DFT results

| Formula | Space group | Case | Theory | Remark | Result |
|---|---|---|---|---|---|
| amorphous 5:1:6 indium-gallium-zinc oxide | - | Zn atom (bonded to 3 O; to 4 O without the defect; 2.69 Å from the defect) at an O vacancy (charge 0; the missing O was bonded to 2 In and 2 Zn; nearest metals In at 1.7 Å, Zn at 1.7 Å, In at 2.4 Å, Zn at 2.7 Å and Zn at 3.1 Å) | r²SCAN | not checked against measurements; a learned potential made the glass; with the core hole its sign may differ | initial-state Zn 1s binding-energy shift (relative to its element's mean in the defect-free film) 0.57 eV; initial-state Zn 1s binding-energy shift (relative to the same atom without the defect) 0.55 eV |
| SiO₂(101) surface in the α-cristobalite phase with a silanol number of 4.9 OH/nm² (single silanols) | - | etch step (*NH)2(*O)SiF + HF(g) + NH3(g) → (*NH)2SiF2 + *OH + NH3(g) (HF breaking the Si-O back bond, with NH3 as the proton's relay; NH in place of two of the site's O neighbours), 1.63 nm² cell | RPBE//r²SCAN+rVV10 | r2SCAN+rVV10 missed its lab check on barriers; a better way to the gas may need less; a higher saddle may lie on the way; a proton is already shared or passed in the adsorbed state; the saddle covers only a later part of the step | overall barrier (largest rise from any state to a later one, desorption included) 1.35 eV |
| reaction IrCp(CO)2* → Ir(cyclo[CCHCHCHCH])(CO)2* + H* on Ir(211) precovered with 5.5 H per nm² | - | 1.82 nm² cell | optB88-vdW//rev-vdW-DF2 | the same calculation in rev-vdW-DF2 missed its lab check on clean surfaces' barriers | energy of the transition state relative to the gas-phase reactant -2.68 eV; energy of the transition state less that on the clean surface, both relative to the gas 1.35 eV |
| CH3CH(CH3)CH3 adsorbed on Al-terminated Ni2Al3(10-11) | - | - | rev-vdW-DF2 | this method missed its lab check | adsorption energy (negative if bound) -0.40 eV; formation energy (against CH4(g) and H2(g)) 1.50 eV |
| the gas-phase dissociative electron attachment e⁻ + Fe(iPr-amd)2 → Fe(iPr-amd)⁻ + iPr-amd | - | iPr-amd: N,N'-diisopropylacetamidinato | PBE0-D3(BJ)//ωB97X-D3(BJ) | not checked against measurements | thermochemical threshold energy at 0 K 3.83 eV |
| Al₂SbAs | P4̄m2 | germanium substitutional on antimony (Ge(Sb)), an ordered alloy | HSE | - | distance from the Ge atom to its nearest neighbour, Al (charge 0) 2.46 Å; displacement of the Ge atom from the lattice site (charge 0) 0.09 Å; distance from the Ge atom to its nearest neighbour, Al (charge -1) 2.44 Å; displacement of the Ge atom from the lattice site (charge -1) 0.00 Å |
| N on O's site near the interface of amorphous HfO2 on amorphous InGa3Zn2O8 | - | 1.1 Å into the amorphous HfO2 from interface 1, at a site bonded to 3 Hf | HSE | one site in one model; includes a wider rearrangement of the stack; not converged with the cell's size; this method missed its lab check | effective correlation energy U (charge +4) 0.65 eV; effective correlation energy U (charge +3) 0.02 eV; effective correlation energy U (charge +2) -0.37 eV; effective correlation energy U (charge +1) 0.08 eV; effective correlation energy U (charge 0) -0.37 eV |
| rutile germanium dioxide | P4₂/mnm | vacancy-nitrogen pair (V(O)–N(O)), charge -1, C1 symmetry | PBEsol at r²SCAN's lattice | - | mean distance from N to 3 Ge neighbours (for the defect's N) 1.830 Å |
| reaction ScCp2Cl* → ScCpCl* + (Cp)* on Al/Sc-terminated Al3Sc(111) precovered with 6.9 CH3 per nm² | - | 2.03 nm² cell | r²SCAN+rVV10//rev-vdW-DF2 | the same calculation in rev-vdW-DF2 missed its lab check on clean surfaces' barriers; the barrier may be far too high, as the path may not begin at the reactant's lowest pose; DFT didn't follow the whole path | activation barrier from the adsorbed reactant 1.83 eV; energy of the transition state relative to the gas-phase reactant 0.99 eV |
| amorphous In-Ga oxide (In:Ga = 2:1) | - | In atom (bonded to 5 O at 2.05 to 2.27 Å), defect-free, quenched sample 8 | r²SCAN with semicore states | such values missed their lab check, which had only other elements; a learned potential made the glass | quadrupole coupling C_Q of ¹¹⁵In -199 MHz |
| Zr at the Σ9 (111)/(1̄1̄5)[11̄0] ATGB of fcc Cu | - | substituting for Cu 1.2 Å from the boundary plane, one solute atom per 1.00 nm² | r²SCAN | this method missed its lab check | segregation energy from a substitutional site in bulk Cu (negative if bound) -0.65 eV |
| a 6-atom Nb cluster on Ta(110) | - | unreacted with the surface | GGA-PBEsol | the same calculation in r2SCAN+rVV10 missed its lab check | energy of the heaped or upright form less the flat-lying form 0.63 eV |
| monoclinic HfO2 | P21/c | Ba on Hf's site next to a vacancy of O, on the O site with 3 Hf neighbours at a mean 2.08 Å, net spin 1 μB at charge -1 and 0 μB at charge -2 | HSE | - | mass-weighted displacement ΔQ between the charge states (-1/-2) 2.95 amu^½ Å; largest displacement of an atom between the charge states (-1/-2) 0.16 Å |
| Ge-Ge bond oxidation of Ge(OH)₃-GeH₃ (germanium cluster model) by H₂O₂ with HCl in aqueous solution | - | 3 further explicit waters, etchant at 1 mol/L, its parts already together, multistep oxidation | r²SCAN-D4/SMD//B3LYP-D4 | this method missed its lab check; a lower path may exist; ωB97M-V's barriers for Ge and SiGe are far above those from measured etch rates | Gibbs energy barrier at 25 °C (largest rise from the reactants or any minimum reached first) 78.3 kJ/mol; log10 of the Eyring rate per bond in s⁻¹ (25 °C, 1 mol/L of preassociated etchant) -0.9 |
| monoclinic zirconia | - | chlorine-aluminum pair (Cl(O)–Al(Zr)), charge -1, spin 1/2, on the O site with 3 Zr at a mean 2.09 Å, about C1 symmetry, nucleus: Zr with 7 O at 2.05 to 2.31 Å, 5.65 Å from the atom with the most spin | DD-PBE0 on HSE06 geometries | - | net spin on the atom (in its Voronoi cell) 0.007 electrons |
| reactant complex of the gas-phase ligand exchange NbCp(CO)4 + AlH3 → NbH(CO)4 + AlH2Cp | - | singlet | r²SCAN-D4//ωB97X-D3(BJ) | not checked against measurements | enthalpy at 298 K relative to the separated reactants -41.4 kJ/mol |